First-principles data

Q: What does r2SCAN+D3(BJ) give for TiZrSe4 in P-3m1?
A: The crystal density is 5.319 g/cm3, the nearest-neighbor distance averaged over all atoms is 2.622 Å, the a-axis lattice constant is 3.672 Å, the cell length c is 12.16 Å and the mean distance between the zirconium site and the 6 closest atoms is 2.667 Å.

Task: estimate the DFT (r2SCAN) result for Tc2As3P5 in P1.
Answer: crystal density 5.563 g/cm3, nearest-neighbor distance averaged over all atoms 2.307 Å, a-axis lattice constant 5.375 Å, lattice constant b 6.167 Å, cell length c 6.196 Å and mean distance between the technetium site and the 6 closest atoms 2.421 Å

Task: estimate the DFT (r2SCAN) result for LaAg2Ga2 in I4/mmm.
Answer: crystal density 7.790 g/cm3, nearest-neighbor distance averaged over all atoms 2.714 Å, a-axis lattice constant 4.489 Å, cell length c 10.45 Å and mean distance between the gallium site and the 5 closest atoms 2.601 Å

Q: What does DFT (r2SCAN) give for KCdSbBr3Cl3 in P1?
A: The crystal density is 3.443 g/cm3, the nearest-neighbor distance averaged over all atoms is 2.748 Å, the a-axis lattice constant is 6.956 Å, the lattice constant b is 7.021 Å, the cell length c is 7.044 Å and the Cl–neighbour distance averaged over the 2 closest atoms is 2.665 Å.